monoclinic La<sub>2</sub>WO<sub>6</sub> (space group C2/c, no. 15) / DFT-r2SCAN / splitting of the top two valence bands: 0.22 eV